First-principles data

## V2WO8 [P-3m1, No. 164], element: Li
r²SCAN+U results
average binding energy of interstitial Li: 2.99 eV
average Li intercalation voltage: 2.99 V
volume expansion upon Li insertion: -9.1 %
inserted Li per f.u.: 2
decomposition energy after filling with lithium (negative if stable): 90 meV per atom

## GeSi7 [P-43m], element: Li
DFT-HSE06 results
average binding energy of interstitial Li: 0.13 eV
average Li intercalation voltage: 0.13 V
volume expansion upon Li insertion: 26.7 %
calculated bandgap of the Li-filled structure: 0.00 eV

## TiV2MoO10 [P2_1, No. 4], element: Li
r²SCANh results
average binding energy of interstitial Li: 2.80 eV
average Li intercalation voltage: 2.80 V
volume expansion upon Li insertion: -3.8 %
inserted Li per f.u.: 1
calculated bandgap of the Li-filled structure: 1.36 eV

## CsNi3Ge3 [P-3m1, No. 164], element: Li
r²SCAN+rVV10 results
average binding energy of interstitial Li: 0.38 eV
average Li intercalation voltage: 0.38 V
volume expansion upon Li insertion: 5.6 %
inserted Li per f.u.: 1

## NiV2O6 [C2/m], element: Li
r²SCAN+U results
average binding energy of interstitial Li: 2.50 eV
average Li intercalation voltage: 2.50 V
volume expansion upon Li insertion: 8.8 %
inserted Li per f.u.: 2
decomposition energy after filling with lithium (negative if stable): 108 meV per atom

## Fe2Mo3O12 [R-3c], element: Li
r²SCAN+U results
average binding energy of interstitial Li: 2.97 eV
average Li intercalation voltage: 2.97 V
volume expansion upon Li insertion: -7.7 %
inserted Li per f.u.: 1
decomposition energy after filling with lithium (negative if stable): 20 meV per atom

## Fe2W2MoO12 [Pbcn], element: Li
r²SCAN+U results
average binding energy of interstitial Li: 3.02 eV
average Li intercalation voltage: 3.02 V
volume expansion upon Li insertion: 1.7 %
inserted Li per f.u.: 2
decomposition energy after filling with lithium (negative if stable): 49 meV per atom